Sc5Sb4Se (I4/m, No. 87), uniaxial [100] strain of +1.5% / DFT-LDA / electronic density of states near the Fermi level (within about 0.2 eV) 0.296 states/eV per atom
Pt3S2Se2Te2 (P3m1, No. 156), uniaxial [11-20] strain of +1.5% / LAK / electronic density of states near the Fermi level (within about 0.2 eV) 0.205 states/eV per atom
La4VP2Se (P2/m, No. 10) / GGA-PBEsol (remark: not the ground state) / electronic density of states near the Fermi level (within about 0.2 eV) 0.561 states/eV per atom / spin polarization around the Fermi energy 6.62 % / maximum spin magnetic moment on a single atom 3.105 μB
RhAlCu2 (Pmm2, No. 25), -3% isotropic strain within the (001) plane / HSE / electronic density of states near the Fermi level (within about 0.2 eV) 0.295 states/eV per atom / E_strained − E_unstrained 22.45 meV/atom / mean biaxial stress (tension positive) -9.187 GPa